Within r²SCAN, NaCu2Mg2CrV4O16 (space group C2/m) is found to have a shear modulus G of 58 GPa and a Young's modulus E of 149 GPa.

Within r²SCAN, TiMn2C (space group P4/nmm) is found to have a shear modulus G of 115 GPa and a Young's modulus E of 265 GPa.